Computed values

[r²SCAN molecular dynamics] α-quartz SiO2(10-10) with 7.6 vicinal silanols per nm², recoil ejection of H from the surface, kick along the outward normal to the H atom, which has 1 H-O bond to the surface and is outermost, 1.31 nm² cell at 0 K, one trajectory after a recoil of 7.694 eV: vertical rise Δz of H at 1.42 fs = 0.54 Å, vertical rise Δz of H at 3 fs = 1.06 Å, vertical rise Δz of H at 4.98 fs = 1.54 Å, vertical rise Δz of H at 8.35 fs = 2.02 Å, vertical rise Δz of H at 13.93 fs = 2.51 Å
[r²SCAN molecular dynamics] (0001) face of β-Si3N4 with 6.0 × 10¹⁴ NH2/cm² and 6.0 × 10¹⁴ NH/cm², recoil ejection of H from the surface, kick along the outward normal to the H atom, which has 1 H-N bond to the surface and is outermost, 1.50 nm² cell at 0 K, one trajectory after a recoil of 5.363 eV: vertical rise Δz of H at 1.82 fs = 0.53 Å, vertical rise Δz of H at 4.51 fs = 1.03 Å, vertical rise Δz of H at 8.9 fs = 1.51 Å, vertical rise Δz of H at 15.69 fs = 2.05 Å, vertical rise Δz of H at 23.26 fs = 2.57 Å